Computed values

According to SOGGA, neutral O at an interstitial site (O_i) in SnLa3Sb2 (Immm) (30-atom host supercell, chemical potentials taken from the elemental phases) (remark: doubtful: it includes the strain energy of another functional's geometry) has a defect formation energy of -3.39 eV.